Calculated properties

formula  case  theory  remark  number of free carriers per dopant atom in the host bands
boron-doped GaP (F-43m) with a dopant concentration of 7.7×10²⁰ atoms/cm³ (3.12% of the gallium replaced)  neutral dopants arranged periodically, fixed undoped r2SCAN cell, without spin-orbit interaction  r²SCAN  not checked against measurements  0.00
bismuth-doped GaSb (F-43m) with a dopant concentration of 5.5×10²⁰ atoms/cm³ (3.12% of the antimony replaced)  ordered neutral dopants, r2SCAN+rVV10 lattice parameters of the pristine host, spin-orbit coupling neglected  LAK on r²SCAN geometries  not checked against measurements  0.00
Zn2SnO4 (P4122) with Si at 6.25% of the Sn positions and a dopant density of 7.7×10^20 cm^-3  neutral dopants arranged periodically, fixed undoped r2SCAN cell, without spin-orbit interaction  TASK on r²SCAN geometries  not checked against measurements  0.00
1.3×10²¹ cm⁻³ V-doped SiC (polytype 4H, P63mc, Si-site dopant fraction 2.78%)  neutral dopants periodically arranged on quasi-cubic sites (4 C neighbors, Cs symmetry), undoped lattice constants from r2SCAN, SOC omitted  TASK on r²SCAN geometries  not checked against measurements; another form is close in energy, and other methods may prefer it; one dopant per cell can't show mixed charge states  0.00
R3m InGaZnO4 with 11.1% of the In atoms replaced by V (1.4×10²¹ cm⁻³)  crystalline, Ga and Zn in distinct layers, ordered neutral dopants, lattice constants fixed at pristine r2SCAN values, dopant site symmetry m, SOC neglected  r²SCAN  not checked against measurements; another form is close in energy, and other methods may prefer it; the relaxation didn't fully converge; one dopant per cell can't show mixed charge states  0.00
carbon-doped GaSb (F-43m) with a dopant concentration of 2.7×10²⁰ atoms/cm³ (1.56% of the gallium replaced)  ordered neutral dopants, r2SCAN+rVV10 lattice parameters of the pristine host, spin-orbit coupling neglected  r²SCAN  not checked against measurements; one dopant per cell can't show mixed charge states  0.00
chlorine-doped GaAs (F-43m) with a dopant concentration of 6.9×10²⁰ atoms/cm³ (3.12% of the arsenic replaced)  periodically repeated neutral impurities of C2v symmetry, r2SCAN lattice of the pure host, spin-orbit coupling not included  LAK on r²SCAN geometries  not checked against measurements; one dopant per cell can't show mixed charge states  0.00
C2/m β-Ga2O3 with 1.67% Tl substitution on the Ga sublattice (6.3×10²⁰ dopants/cm³)  periodic neutral impurity centers of C1h symmetry, 6 O in the first coordination shell, pristine r2SCAN lattice vectors, non-SOC calculation  LAK on r²SCAN geometries  not checked against measurements; another form is close in energy, and other methods may prefer it  0.00